First-principles data

r²SCAN run on Mg₁₆Sn₈Ge₈SbP₃₁ (space group P1), (11̄0) face finished: γ_surf = 0.78 J/m2
r²SCAN run on V₄₀Si₁₀C₂₁ (space group Amm2), no spin finished: formation energy per atom = -0.55 eV atom⁻¹
r2SCAN+rVV10 run on ZnSiSb2 (space group I-42d) (remark: with most of the surface rearranged) finished: crystal elongation from the Wulff construction = 1.01, flatness of the Wulff construction = 1, Wulff area fraction of the main facet family = 48 %, weighted surface energy of the Wulff shape = 0.73 J/m2, E_form (5 nm NP) = 0.155 eV atom⁻¹, Wadell sphericity of the Wulff polyhedron = 0.95
r2SCAN+rVV10 run on ScBe₂ (space group P6/mmm), (112̄2) face finished: vacuum work function = 3.57 eV